At the HSE06 level, CoNiAl2 (space group P4/mmm, tetragonal) shows a volume of 11.5 Å³/atom.